a-InGaZnO4 (low density, 5.24 g/cc), O atom (of a hydroxyl; neighbours Zn at 2.05 Å (which has 5 O), In at 2.15 Å (6 O); H at 0.971 Å; 0.97 Å from the defect) at interstitial H (charge -1; as a hydroxyl; nearest metals Zn at 2.7 Å, In at 2.7 Å, Ga at 3.0 Å, Ga at 3.1 Å and In at 3.2 Å) by r2SCAN (remark: such values missed their lab check; a learned potential made the glass; metals trap two of the electrons, and in HSE06 such forms are almost never as stable as charge +1; includes a lasting rearrangement of the glass) → electric quadrupole coupling constant C_Q of the O-17 nucleus -6.27 MHz, asymmetry ηQ of the quadrupole coupling tensor 0.36